{"compound": "Al5In3PAs7", "space_group": "Cm", "system": "neutral Al-on-As antisite (Al_{As}) (site 7 of 7), 48-atom cell, from the pure elements", "method": "vdW-DF2", "remark": "doubtful: it includes the strain energy of another functional's geometry", "defect formation energy [eV]": 3.06}